{"compound": "amorphous InGaZnO4", "system": "O atom (bonded to 2 In and 2 Zn; 2.81 Å from the defect) at an O vacancy holding one H (charge -1; as H on metal; the missing O was bonded to 3 In and 1 Ga; nearest metals Ga at 1.5 Å, Zn at 1.9 Å, Ga at 2.2 Å, Zn at 3.2 Å and Ga at 3.3 Å)", "method": "r²SCAN", "remark": "such values missed their lab check; a learned potential made the glass; metals trap two of the electrons, and in HSE06 such forms are almost never as stable as charge +1", "¹⁷O quadrupolar coupling constant C_Q [MHz]": 3.92, "quadrupolar asymmetry": 0.45}